## monoclinic ordered Ba0.5Sr0.5LaNSe [#7]
sX-LDA results
remark: doubtful: it includes the strain energy of another functional's geometry
E_mix (ref. BaLaNSe and SrLaNSe, both Pca21): 10.84 meV atom⁻¹